With PBEsol on r²SCAN+rVV10 geometries, we obtain for a freestanding Hf0.5Zr0.5O2 membrane with (100) faces and 6 cation layers, derived from the polar oIII polymorph (Pca2_1) (polar c axis, Hf/Zr ordered in alternate planes, 1 × 2 lateral cell, clean slab, 2 substitutional Sc at Hf sites with 1 vacant O site per 51 Å² cell, dopants in the middle of the slab) (remark: not checked against measurements; the doped film is only metastable; includes a rearrangement of a face) a solution energy of scandium for host + bixbyite Sc2O3 → Sc-doped host + monoclinic HfO2 of 0.511 eV per Sc.

Calculations on a free-standing (0001) film of 7 cation layers cut from wurtzite (P63mc) GaN (2×2 cell, with 3 × (OH⁻ added on the positive face and H⁺ added on the negative face), doped with 1 Sc for Ga per 35 Å² cell, dopants in the outermost cation layer at the polarization's negative face) with r²SCAN+rVV10 (remark: not checked against measurements) yield a solution energy (taking up rock-salt ScN and giving off wurtzite GaN) of 1.276 eV per Sc.